With r²SCAN, we obtain for an In atom (neighbours O at 2.04, 2.08, 2.08, 2.24 and 2.25 Å; nearest metal Ga at 3.06 Å; 5.02 Å from the defect) at an O vacancy (charge +1; the missing O was bonded to 3 Ga; nearest metals Ga at 1.7 Å, Ga at 1.8 Å, Ga at 1.9 Å, Zn at 3.5 Å and Zn at 3.5 Å) in amorphous InGaZnO_x (In/Ga/Zn molar ratio 1/3/2) (remark: a learned potential made the glass; this form is never the stable one in HSE06) a s-projected atomic spin population (PAW sphere) of 0.002 electrons, an on-site p spin magnetisation within the PAW radius of 0.001 electrons and an atomic d spin population ρ_d within the PAW radius of 0.001 electrons. Calculations on interstitial W (W_{i}) in 4H-SiC (net spin 1 μB at charge +1 and 0 μB at charge 0) with DD-r2SCAN yield a (0/1+) defect level above the top of the valence band of 2.15 eV and a (0/1+) defect level below the bottom of the conduction band of 1.36 eV. Calculations on Hf5Si4 [P4_12_12] with RPBE//rev-vdW-DF2 yield a harmonic formation enthalpy at 298 K of -0.774 eV atom⁻¹. Calculations on the gas-phase ion-pair formation e⁻ + InMe2(OH) → InMe(OH)⁺ + CH3⁻ + e⁻ with ωB97M-V//ωB97X-D3(BJ) (remark: not checked against measurements) yield an E_th (thermochemical, 0 K) of 9.27 eV. With PBE0-D3(BJ)//ωB97X-D3(BJ), we obtain for the association complex formed by MoCl4 and Si2H6 in the gas phase before they exchange ligands to yield MoHCl3 and SiH3SiH2Cl (triplet) (remark: not checked against measurements) a relative enthalpy ΔH at 298 K (isolated reactants taken as zero) of -17.0 kJ/mol. With ωB97M-V//ωB97X-D3(BJ), we obtain for gaseous RuI4 (name: ruthenium tetraiodide) an energy of the optimised cation relative to the vertically ionised molecule of 0.03 eV. Calculations on the gas-phase reaction SiMe3(OiPr) → SiHMe3 + Me2CO with transition-state theory on ωB97M(2)//PBE0-D3(BJ) (remark: not checked against measurements) yield a lg(k∞/s⁻¹) at T = 200 °C of -19.8, a lg(k∞/s⁻¹) at T = 300 °C of -14.1 and a lg(k∞/s⁻¹) at T = 400 °C of -10.0. With r²SCAN, we obtain for an In atom (bonded to 6 O; 3.46 Å from the defect) at interstitial H (charge -1; as H on metal; nearest metals Zn at 1.7 Å, In at 2.0 Å, In at 3.0 Å, Zn at 3.1 Å and In at 3.5 Å) in amorphous In-Ga-Zn oxide (In:Ga:Zn = 5:1:3) (remark: not checked against measurements; a learned potential made the glass; usually not the lowest form at this charge; without the cell's charged background, about 0.2 eV higher per unit of positive charge; with the core hole its sign may differ) an initial-state In 1s core-level shift (CLS) from the mean In binding energy in the defect-free film of -0.57 eV and a defect-induced initial-state shift in the In 1s binding energy of the same atom of 0.03 eV. With HSE06 on r2SCAN+rVV10 geometries, we obtain for polar orthorhombic (Pca21) Hf0.5Zr0.5O2 with Sc on 6.25% of the cation sites and compensating vacancies on 1.56% of the O sites (stress-free, one quasi-random Hf15Zr15Sc2O63 cell, lowest unconstrained path found for polarization reversal in 32 formula units) (remark: not checked against measurements; its saddle is one of uniform reversal) a barrier height for polarization switching of 43.0 meV per formula unit. Calculations on an In atom (with a share of the trapped electrons; neighbours O at 2.13, 2.29 and 2.50 Å; nearest metal Zn at 3.02 Å; 3.78 Å from the defect) at interstitial H (charge -1; as a hydroxyl; nearest metals Zn at 2.5 Å, In at 2.7 Å, In at 2.9 Å, Zn at 3.0 Å and In at 3.4 Å) in low-density non-crystalline InGaZnO4 (mass density 5.24 g/cm³) with LAK ΔSCF on r2SCAN geometries (remark: not checked against measurements; a learned potential made the glass; the structure isn't a minimum in HSE06; it may ionize in a larger cell; metals trap two of the electrons, and in HSE06 such forms are almost never as stable as charge +1; without the cell's charged background, about 0.2 eV higher per unit of positive charge) yield an In 3d core-level binding energy shift relative to the In average in the defect-free film of -1.21 eV. With r2SCAN+rVV10, we obtain for ZnO:Li,B (16.7 and 16.7 cat%, respectively), layered hexagonal structure with the layers fixed flat (stress-free, one quasi-random Zn32Li8B8O48 cell) an average effective coordination number of O of 2.6 and a mean bond length around O of 1.693 Å. Calculations on Mo/Rh(2 ML)/Ir(111) (single adatom, pseudomorphic film) with RPBE (remark: not checked against measurements; the added element's arrangement is assumed) yield a hopping barrier along the easiest diffusion direction of 0.486 eV. With rev-vdW-DF2, we obtain for NH2 on NH-precovered Rh(111) (6.0 NH/nm²) (1.01 nm² cell) a Bader net charge Q_ads of -0.27 e, an adsorbate-induced work function change of -0.32 eV and an ω_max of the adsorbate (harmonic) of 3436 cm^-1. Calculations on the triply charged cation [Ga(C2H3N3)2(H2O)4]³⁺ in water (octahedral, singlet, ligand bound by 2 ring N, protonated at ring N ×2; ligand, in any protonation state: 1,2,4-triazole) with B3LYP-D4/C-PCM with no outer waters yield a shortest bond length from Ga to the ligand's ring N of 2.020 Å, a longest bond length from Ga to the ligand's ring N of 2.025 Å, a min. Ga–water bond length of 2.009 Å and a maximum Ga–O(water) bond length of 2.039 Å. Calculations on a Pca2_1 Hf0.5Zr0.5O2(001) ferroelectric capacitor with Si-terminated MoSi2(001) electrodes under short-circuit boundary conditions (8 cation planes thick, ordered alloy, tetragonal MoSi2 strained to fit the film, abrupt single-domain model, polarization counted from cubic fluorite, polarized from bottom to top, with one O vacancy in the outermost layer at the top interface, one per 53 Å², neutral cell) with PBEsol with a finer k-mesh on r2SCAN+rVV10 geometries (remark: not checked against measurements) yield a formation energy of a vacancy with respect to O2 at 0 K, without correction of 4.30 eV. Calculations on the SnS-type SnSe monolayer (at -1% biaxial strain, uniform polarization reversal at fixed lattice) with r²SCAN (remark: not checked against measurements) yield a FE switching barrier height of 96.03 meV per 4-atom cell. With r2SCAN+rVV10, we obtain for (cyclopentadienyl)tris(dimethylamido)hafnium adsorbed on a full inhibitor layer of trichloro(propyl)silane (bound by Si(nPr)Cl3 → SiC3H7Cl* + 2 Cl*; 1.3 per nm²) on bare Ru(0001) (1.57 nm² cell) a closest approach of the molecule's C to any surface Ru atom of 2.16 Å, an elevation of the precursor's Hf above the highest non-hydrogen atom of the undisturbed layer of -1.3 Å and a net Bader charge on the adsorbed molecule of -0.02 e. Calculations on polar orthorhombic (Pca21) Hf0.5Zr0.5O2 with Ga on 6.25% of the cation sites, Sc on 6.25% of the cation sites and compensating vacancies on 3.12% of the O sites (stress-free, one quasi-random Hf14Zr14Ga2Sc2O62 cell, uniform polarization reversal through the tetragonal structure) with HSE06 on r2SCAN+rVV10 geometries (remark: not checked against measurements; a more distorted form of the stress-free polar phase is lower; includes an atom's hop to another site) yield a barrier height for polarization switching of 38.5 meV per formula unit. With HISS + one-dimensional multiphonon theory with HSE06 coupling, we obtain for Na on the Hf site (Na_{Hf}) in monoclinic HfO2 (net spin 1 μB at charge -2 and 0 μB at charge -3) (remark: one charge is never the lowest (negative U); the host also self-traps holes; from an extrapolated curve; other routes probably dominate; such values missed their lab check badly, and real capture can be far faster) a σ_p(T = 300 K) for direct multiphonon capture of a hole at a defect of charge -3 of 1.6e-15 cm². Calculations on the gas-phase reaction AlMe2(OEt) → AlHMe2 + MeCHO with transition-state theory on ωB97M(2)//PBE0-D3(BJ) (remark: not checked against measurements; the saddle lies below the separated products) yield a lg(k∞/s⁻¹) at T = 200 °C of -4.9, a lg(k∞/s⁻¹) at T = 300 °C of -1.7 and a lg(k∞/s⁻¹) at T = 400 °C of 0.5. With transition-state theory on ωB97M-V//r2SCAN+rVV10, we obtain for the reaction [CHO2]* + Hf(NMe2)4 → NMe2* + [CHO2]Hf(NMe2)3 (Hf(NMe2)4 = tetrakis(dimethylamido)hafnium) at a full inhibitor layer of HCOOH (bound by HCOOH + OH* → CHO2* + H2O; 4.1 per nm²), less one molecule per cell, on amorphous SiO2 surface bearing 4.1 OH groups per nm² (1.45 nm² cell, gas at 10 Pa) (remark: not checked against measurements; a higher saddle may lie on the way; one patch of a glass that a learned potential made; the slab has a lower form; with estimated vibrations) a log10(r_net / s⁻¹) per site at 150 °C, competing reactions neglected of -2.5, a log10(r_net / s⁻¹) per site at 250 °C, competing reactions neglected of -3.1 and a log10(r_net / s⁻¹) per site at 350 °C, competing reactions neglected of -3.4. Calculations on Pt(CO)(NH3)⁺ formation via neutral loss of CO from Pt(CO)2(NH3)⁺ in the gas phase with ωB97M-V//ωB97X-D3(BJ) (remark: not checked against measurements) yield a dissociation energy D_0 of 0.87 eV. Calculations on the band of the symmetric C-H stretch of CH3 bonded to C (mixed with the antisymmetric C-H stretch of CH3 bonded to O; 2 modes per cell) at the reacting site after the step N-H* + Hf(MeCp)2Me(OMe) → N-Hf(MeCp)2(OMe)* + CH4 on β-Si3N4(0001) with 6.0 NH2/nm² and 6.0 NH/nm² (1.5 nm² cell) with GGA-PBEsol (remark: such values missed their lab check in r2SCAN+rVV10; the product may have lower forms) yield an intensity-weighted harmonic frequency ΣI_iω_i/ΣI_i of 2945 cm^-1. Calculations on the gas-phase dissociative electron attachment e⁻ + PCl2(OEt) → PCl(OEt) + Cl⁻ with PBE0-D3(BJ)//ωB97X-D3(BJ) (remark: not checked against measurements) yield an E_th (thermochemical, 0 K) of 0.02 eV.